{"formula": "VMo", "sg": "Fd-3m", "xc": "PBEsol", "remark": "without LO-TO splitting", "highest zone-center phonon [cm-1]": 300}